When cyclic CH(O)CH2CH2CHCHCH2CH2CH adsorbed on the Ir(211) surface is calculated with optB88-vdW//rev-vdW-DF2 (remark: the same calculation in rev-vdW-DF2 missed its lab check), the formation energy (against H2O(g), CH4(g) and H2(g)) is 5.62 eV.
When CH2C(O)CHC(CH2)O adsorbed on Ru(0001) precovered with 3.9 O per nm² (1.02 nm² cell) is calculated with optB88-vdW//rev-vdW-DF2 (remark: the same calculation in rev-vdW-DF2 missed its lab check on clean surfaces), the formation energy (against CH4(g), H2O(g) and H2(g)) is 4.06 eV and the change in adsorption energy from the clean surface (positive if weaker) is 0.44 eV.
When SiHSiH adsorbed on Rh(111) is calculated with r2SCAN+rVV10//rev-vdW-DF2 (remark: the same calculation in rev-vdW-DF2 missed its lab check; some starts fell apart, so it may be short-lived; the slab's lower magnetic state isn't used), the formation energy (against SiH4(g) and H2(g)) is -3.51 eV.
When a single H2O inserted into amorphous In-Ga-Zn oxide (5:1:3 cation ratio) as an intact molecule or an OH pair (at a site beside a void where it rests at charge 0 as two hydroxyls, with O bonded to In at 2.11 Å, Zn at 2.12 Å, In at 2.28 Å, and O bonded to Zn at 2.13 Å, In at 2.28 Å, Zn at 2.37 Å, Zn at 2.50 Å, Fermi level at the conduction band minimum, against water vapour) is calculated with DFT (r2SCAN) (remark: a learned potential made the glass; not checked against measurements, and a related check on crystals missed; without dispersion; one site in one model), the formation energy (charge 0) is -1.73 eV.
We ran DFT (r2SCAN) on an O vacancy near the interface of nitrided SiO2 on the polar faces of 4H-SiC (2.3 Å into the amorphous SiO2 from interface 2, the C face, (000-1), of 4H-SiC against nitrided SiO2, at a site bonded to 2 Si, Fermi level at the VBM of 4H-SiC, against O2 molecules) (remark: one site in one model; not converged with the cell's size; not checked against measurements) and found that its formation energy (charge +2) is 4.52 eV.
We ran RPBE//rev-vdW-DF2 on Ti(cyclo[CCHCHCHCH])(CH3)2Cp adsorbed on Si-terminated C49-TiSi2(021) (axes a < c < b) (remark: the same calculation in rev-vdW-DF2 missed its lab check) and found that its formation energy (against Ti(s), CH4(g) and H2(g)) is 13.85 eV.
We ran rev-vdW-DF2 on CCHCHCHCCC adsorbed on Mo(110) (remark: this method missed its lab check) and found that its formation energy (against CH4(g) and H2(g)) is 5.91 eV.
When CH2N adsorbed on Co/Si-terminated CoSi(100) is calculated with r2SCAN+rVV10//rev-vdW-DF2 (remark: the same calculation in rev-vdW-DF2 missed its lab check; the slab's lower magnetic state isn't used), the formation energy (against CH4(g), NH3(g) and H2(g)) is 1.36 eV.